At the DFT (r2SCAN) level, GeBi2S2Te2 (Pmm2) (at 2 gigapascals) shows an atomic volume of 29 Å^3/atom. According to DD-r²SCANH, NaGaO2 (R-3m) (lattice parameters set to AgGaO2 values) has a calculated E_g of 3.7 eV. At the r²SCAN+D3(BJ) level, C6H4S4 (P-1) shows a direction-averaged hole mass m_h (harmonic mean) of 2.550 m_e. According to HSE06+D3(BJ), P4SeO7 (P-1) has a calculated minimum vertical band gap of 4.561 eV. At the r²SCAN+rVV10 level, Ga4BN4As (R3m) (at 2 gigapascals) shows an a-axis lattice constant of 2.998 angstrom, a lattice constant c of 47.18 angstrom, a crystal density of 5.704 g/cc, an average nearest-neighbor distance ⟨d_NN⟩ of 1.863 angstrom, a distance from boron to the closest atom in its first coordination shell of 1.498 angstrom and a longest B–X distance (X = first-shell neighbor) of 1.498 angstrom. According to PBEsol+SOC, PuZn2 (Fd-3m) has a net spin moment of 1.6 μB per atom. At the PET-OMAD-S (machine-learned potential) level, BaGa6 (Cmcm) shows a frequency of the lowest Γ-point optical mode (negative values denote imaginary frequencies) of 20.79 cm^-1. According to DFT-PBEsol, KVO2 (C2/m) (lattice parameters set to KCrO2 values) has a net spin moment of 0.0 μB per atom. At the SevenNet-0 (machine-learned potential) level, Hf3Rh2CoAl3 (P-62m) (remark: doubtful: it relaxed to a cell whose proportions differ from the given one's by over 8%) shows a frequency of the lowest Γ-point optical mode (negative values denote imaginary frequencies) of 61.00 cm^-1. At the PET-OMat-S (machine-learned potential) level, ordered Mg0.5Hg0.5Se (P-4m2) shows an atomic volume of 29 Å^3/atom. According to SevenNet-l3i5 (machine-learned potential), Os2BC (P-6m2) has a second-order elastic constant C44 of 88.45 GPa, a Poisson's ratio (Hill) of 0.379, a polycrystalline longitudinal sound velocity of 5.588 km s⁻¹, a polycrystalline shear wave velocity of 2.470 km s⁻¹ and a Debye temperature from elastic constants of 380.4 K. At the CHGNet 0.3.0 (machine-learned potential) level, CaRhO6Br (P312) (biaxial ε_∥ = -1.2%, (0001) plane) shows an atomic volume of 13 Å^3/atom. At the DFT (r2SCAN) level, Mg2HfAsO6 (R3) shows a ΔH_f of -2.6 eV atom⁻¹. According to hybrid DFT (HSE06), V4WCr3N4 (Amm2) (lattice parameters set to Nb4WCr3N4 values) has a calculated E_g of 0.0 eV. At the DFT (r2SCAN) level, MgYNi4 (F-43m) (+1% [110] uniaxial strain) shows a crystal density of 6.885 g/cc, an average nearest-neighbor distance ⟨d_NN⟩ of 2.571 angstrom, a distance from magnesium to the closest atom in its first coordination shell of 2.852 angstrom, a longest Mg–X distance (X = first-shell neighbor) of 3.015 angstrom and an average lateral strain of -0.297 %. According to TPSS, L12 TiNi3 has a calculated E_g of 0.0 eV.